formula & case & functional & remark & result \\
\hline
methylated a-SiO$_{2}$ representing SiOCH, with surface densities of 2.8 nm⁻² for Si-CH$_{3}$ and 1.4 nm⁻² for OH & tricarbonyl(trimethylenemethane)ruthenium adsorbed on a full inhibitor layer of methanesulfonic acid (bound by MeSO3H + OH* → CH3SO3* + H2O; 0.7 per nm²), 1.45 nm² supercell & transition-state theory on HSE06-D3(BJ)//r²SCAN+rVV10 & not checked against measurements; one patch of a glass that a learned potential made; the slab may have a lower form; with estimated vibrations & log10 of the rate constant of molecular desorption in s⁻¹ (150 °C) 12.1 \\
a-Si$_{3}$N$_{4}$ with 4.3 NH$_{2}$/nm² and 4.3 NH/nm² & MoO2Cl2 adsorbed on a full inhibitor layer of butyltrihydroxysilane (bound by Si(nBu)(OH)3 + NH2* → SiC4H11O3* + NH3; 3.4 per nm²), 1.16 nm² supercell & transition-state theory on optB88-vdW//r²SCAN+rVV10 & not checked against measurements; one patch of a glass that a learned potential made; the slab has a lower form; with estimated vibrations & log10 of the rate constant of molecular desorption in s⁻¹ (250 °C) 12.4 \\
bare Cu(111) slab & (cyclopentadienyl)tris(dimethylamido)hafnium adsorbed on a full inhibitor layer of butanethiol (bound by BuSH → C4H9S* + ½ H2; 6.1 per nm²), less one molecule per cell,, 1.48 nm² supercell & transition-state theory on rev-vdW-DF2//r²SCAN+rVV10 & not checked against measurements; with estimated vibrations & log10 of the rate constant of molecular desorption in s⁻¹ (150 °C) 12.8 \\
bare Ru(0001) slab & bis(ethylcyclopentadienyl)ruthenium adsorbed on a full inhibitor layer of 1-hexyne (bound by BuCCH → C6H9* + ½ H2; 6.3 per nm²), less one molecule per cell,, 1.57 nm² supercell & transition-state theory on optB88-vdW//r²SCAN+rVV10 & not checked against measurements; with estimated vibrations & log10 of the rate constant of molecular desorption in s⁻¹ (150 °C) 9.8; log10 of the rate constant of molecular desorption in s⁻¹ (250 °C) 11.4; log10 of the rate constant of molecular desorption in s⁻¹ (350 °C) 12.5 \\
amorphous HfO2 with 6.7 OH per nm² & tetrakis(dimethylamido)hafnium adsorbed on a full inhibitor layer of butylamine (bound by BuNH2 + OH* → C4H10N* + H2O; 4.2 per nm²), 1.19 nm² cell & transition-state theory on ωB97M-V//r²SCAN+rVV10 & not checked against measurements; one patch of a glass that a learned potential made; with estimated vibrations & log10 of the rate constant of molecular desorption in s⁻¹ (150 °C) 10.3; log10 of the rate constant of molecular desorption in s⁻¹ (250 °C) 12.0 \\
a-Al$_{2}$O$_{3}$ (7.2 OH/nm²) & H2 adsorbed on a full inhibitor layer of (diethylamino)trimethylsilane (bound by SiMe3(NEt2) + H* → SiC3H9* + C4H11N; 2.7 per nm²), 1.11 nm² supercell & transition-state theory on HSE06-D3(BJ)//r²SCAN+rVV10 & r2SCAN+rVV10 missed its lab check on layers' densities and losses; one patch of a glass that a learned potential made; the slab has a lower form & log10 of the rate constant of molecular desorption in s⁻¹ (250 °C) 13.0; log10 of the rate constant of molecular desorption in s⁻¹ (350 °C) 12.9; log10 of the rate constant of molecular desorption in s⁻¹ (450 °C) 12.9 \\
bare Mo(110) slab & tricarbonyl(cycloheptatriene)molybdenum adsorbed on a full inhibitor layer of butylphosphonic acid (bound by BuPO3H2 → PC4H10O3* + ½ H2; 5.9 per nm²), less one molecule per cell,, 1.54 nm² supercell & transition-state theory on r²SCAN+rVV10 & not checked against measurements; the reference layer relaxed to a lower form; with estimated vibrations & log10 of the rate constant of molecular desorption in s⁻¹ (150 °C) 12.4 \\
Si(110), with one H on each top Si atom & SnCl4 adsorbed, 1.25 nm² cell & transition-state theory on ωB97M-V//r²SCAN+rVV10 & not checked against measurements & log10 of the rate constant of molecular desorption in s⁻¹ (150 °C) 12.2; log10 of the rate constant of molecular desorption in s⁻¹ (250 °C) 13.0 \\
bare W(110) & H2 adsorbed on a full inhibitor layer of acetylacetone (enol) (bound by Hacac → C5H7O2* + ½ H2; 2.7 per nm²), 1.48 nm² cell & transition-state theory on rev-vdW-DF2//r²SCAN+rVV10 & r2SCAN+rVV10 missed its lab check on layers' densities and losses & log10 of the rate constant of molecular desorption in s⁻¹ (150 °C) 12.8; log10 of the rate constant of molecular desorption in s⁻¹ (250 °C) 12.7; log10 of the rate constant of molecular desorption in s⁻¹ (350 °C) 12.6; log10 of the rate constant of molecular desorption in s⁻¹ (450 °C) 12.6 \\
amorphous Si$_{2}$N$_{2}$O (1.7 NH$_{2}$/nm², 3.4 OH/nm², 3.4 NH/nm²) & HfCl4 adsorbed on a full inhibitor layer of (dimethylamino)trimethylsilane (bound by SiMe3(NMe2) + H* → SiC3H9* + C2H7N; 2.5 per nm²), 1.18 nm² supercell & transition-state theory on ωB97M-V//r²SCAN+rVV10 & not checked against measurements; one patch of a glass that a learned potential made; the slab has a lower form; with estimated vibrations & log10 of the rate constant of molecular desorption in s⁻¹ (150 °C) 9.6; log10 of the rate constant of molecular desorption in s⁻¹ (250 °C) 11.3; log10 of the rate constant of molecular desorption in s⁻¹ (350 °C) 12.5 \\
clean TiN(100) & H2 adsorbed on a full inhibitor layer of hexamethyldisilazane (bound by SiMe3(NHSiMe3) → Si2C6H18N* + ½ H2; 1.7 per nm²), 1.78 nm² supercell & transition-state theory on optB88-vdW//r²SCAN+rVV10 & r2SCAN+rVV10 missed its lab check on layers' densities and losses & log10 of the rate constant of molecular desorption in s⁻¹ (150 °C) 11.4; log10 of the rate constant of molecular desorption in s⁻¹ (250 °C) 11.4; log10 of the rate constant of molecular desorption in s⁻¹ (350 °C) 11.3; log10 of the rate constant of molecular desorption in s⁻¹ (450 °C) 11.3 \\
Si$_{0.5}$Ge$_{0.5}$(100)-(2×1) with the dangling bond of each dimer atom saturated by one H & aniline adsorbed, 1.22 nm² supercell & transition-state theory on ωB97M-V//r²SCAN+rVV10 & not checked against measurements; one random arrangement of the alloy & log10 of the rate constant of molecular desorption in s⁻¹ (150 °C) 11.7; log10 of the rate constant of molecular desorption in s⁻¹ (250 °C) 12.5; log10 of the rate constant of molecular desorption in s⁻¹ (350 °C) 13.1 \\